According to DFT-r2SCAN, CuAgCdSiS₂Te₂ (C2, no. 5) has a mean atomic volume of 24.9 Å³/atom.
According to EAM (force field), TiTa₄ (R3̄m, no. 166) (-3.6% (0001) biaxial strain, out-of-plane dimension fixed) has an E(ε) − E(0) of 63.09 meV atom⁻¹ and an average in-plane stress (tensile positive) of -17.14 GPa.
According to HSE06+D3(BJ), Y₃BiSe₄F₄ (P3m1, no. 156) has a transverse acoustic velocity v_T in polycrystalline form of 2.584 km/s and an elastic Debye temperature θ_D of 323.7 K.
According to DFT-PBEsol, Y₃MoRu₄ (P4/mmm, no. 123) has a mean atomic volume of 17.7 Å³/atom.
According to MACE-MPA-0 (machine-learned potential), Cr2MoFe (Fm-3m) (remark: not the ground state) has an arithmetic mean of the Voigt and Reuss shear moduli of 97.58 GPa, a Hill-averaged Young's modulus of 254.4 GPa, a single-crystal elastic constant C11 of 332.1 GPa, a single-crystal elastic constant C12 of 157.2 GPa, a single-crystal elastic constant C44 of 105.0 GPa and a VRH Poisson's ratio of 0.303.
At the DFT-r2SCAN level, Lu₆SeS₁₂ (R3̄, no. 148) shows a mean atomic volume of 22.3 Å³/atom.
At the DFT-r2SCAN level, InAl₅AsSb₅ (P3m1, no. 156) (at 1.5 GPa) shows a mean atomic volume of 28.5 Å³/atom.
According to DFT-PBEsol, BaAg2Si2 (I4/mmm) (+2% biaxial strain in the (110) plane) (remark: without LO-TO splitting) has an ω_max(Γ) of 319 cm-1.